First-principles data

At the DD-RSH-CAM level, a neutral O-site vacancy (V(O)) (site 2 of 2) in Mn3WO6 (No. 146) (40-atom simulation cell) shows a computed E_gap (HOMO-LUMO) of 1.774 eV, a net magnetic moment of the simulation cell (spin only) of 20 μ_B and a largest on-site spin moment of 4.496 μ_B.
At the HSE06 level, a Eu dopant on a La site (Eu(La)) in delafossite LaCuO2 (12.5% Eu substitution) shows a computed E_gap (HOMO-LUMO) of 2.375 eV, a net magnetic moment of the simulation cell (spin only) of 6 μ_B and a largest on-site spin moment of 5.999 μ_B.
At the HISS level, a Lu dopant on a Ba site (Lu(Ba)) in Ba2LaRuO6 (No. 2) (1/6 substitution) (remark: not the ground state) shows a computed E_gap (HOMO-LUMO) of 0.870 eV and a net magnetic moment of the simulation cell (spin only) of 8 μ_B.
According to B1WC, a neutral La vacancy in CsLaCdTe3 (Cmcm) (36-atom cell) has a computed E_gap (HOMO-LUMO) of 0.670 eV, a net magnetic moment of the simulation cell (spin only) of 1 μ_B and a largest on-site spin moment of 0.151 μ_B.
According to MS-B86bl, AlIn8As9 (Cm) (middle pair) has a computed E_gap (HOMO-LUMO) of 0.149 eV.
At the LDA (VWN) level, a Hf dopant on a Sc site (Hf(Sc)) (site 1 of 2) in YSc2N3 (No. 59) (1/8 substitution) shows a computed E_gap (HOMO-LUMO) of 0.000 eV.
At the HSE06 level, a neutral O-site vacancy (v(O)) (site 1 of 2) in MgV2HfO6 (No. 146) (40-atom simulation cell) shows a computed E_gap (HOMO-LUMO) of 1.017 eV, a net magnetic moment of the simulation cell (spin only) of 16 μ_B and a largest on-site spin moment of 1.698 μ_B.
At the HSE06 level, CuSn2As3 (No. 9) shows a computed E_gap (HOMO-LUMO) of 0.042 eV.
At the LDA level, a Ge dopant on a Sn site (Ge(Sn)) in SnPt2S4Se2 (No. 156) (1/4 substitution) shows a computed E_gap (HOMO-LUMO) of 0.133 eV.
At the r2SCAN level, a Cr dopant on a Zn site (Cr(Zn)) (4-fold site) in Zn2Mo3O8 (No. 186) (1/4 substitution) (remark: doubtful: this method may have relaxed the cell to another structure than the given one) shows a computed E_gap (HOMO-LUMO) of 0.000 eV.
At the r2SCAN level, a neutral As-site vacancy (V(As)) (site 3 of 4) in In7P2As4Sb (No. 1) (42-atom simulation cell) shows a computed E_gap (HOMO-LUMO) of 0.000 eV.
At the rVV10 level, SnSb2Te4 (R-3m) shows a computed E_gap (HOMO-LUMO) of 0.105 eV.
At the HSE06 level, a neutral Hg-site vacancy (V(Hg)) (site 4 of 4) in Hg2Zn2SeTe3 (No. 6) (32-atom simulation cell) shows a computed E_gap (HOMO-LUMO) of 0.000 eV.
According to r²SCAN+rVV10, Au3SnP7 (No. 11) has a computed E_gap (HOMO-LUMO) of 0.095 eV.
According to HISS, an Ir dopant on a Ti site (Ir(Ti)) in titanium(IV) oxide-II (No. 60) (1/8 substitution) has a computed E_gap (HOMO-LUMO) of 2.414 eV, a net magnetic moment of the simulation cell (spin only) of 1 μ_B and a largest on-site spin moment of 0.615 μ_B.
At the HSE06 level, a neutral Ge-site vacancy (V(Ge)) (site 1 of 2) in SnGe2Si5 (No. 25) (32-atom simulation cell) shows a computed E_gap (HOMO-LUMO) of 0.000 eV.
According to r²SCAN+rVV10, a S dopant on a P site (S(P)) in In3AlP2Sb2 (No. 38) (25% S substitution) has a computed E_gap (HOMO-LUMO) of 0.000 eV.
At the MS1 level, a neutral Ca vacancy in Ca4Sb2S (I-42d) (28-atom cell) shows a computed E_gap (HOMO-LUMO) of 0.000 eV.
According to DD-r²SCANH, a Si dopant on a P site (Si(P)) in H2MnP2O7 (No. 15) (1/8 substitution) has a computed E_gap (HOMO-LUMO) of 3.554 eV, a net magnetic moment of the simulation cell (spin only) of 19 μ_B and a largest on-site spin moment of 4.420 μ_B.
According to HSE06, an In dopant on a Pb site (In(Pb)) (next to 5 Se and 1 Te) in Pb5Se2Te3 (No. 69) (1/15 substitution) has a computed E_gap (HOMO-LUMO) of 0.000 eV.
According to HSE06, a Zr dopant on a Sc site (Zr(Sc)) (11-fold site) in Sc6WSb2 (No. 157) (1/18 substitution) has a computed E_gap (HOMO-LUMO) of 0.000 eV.
At the r2SCAN level, CdSn7O8 (Amm2) shows a computed E_gap (HOMO-LUMO) of 0.165 eV.
At the HSE06 level, a Cd dopant on an Al site (Cd(Al)) (site 3 of 3) in In2Ga2Al3As7 (No. 8) (1/9 substitution) shows a computed E_gap (HOMO-LUMO) of 0.000 eV.
According to r2SCAN, Zr2Co12GaSi6 (No. 6) (close dopant pair) has a computed E_gap (HOMO-LUMO) of 0.000 eV.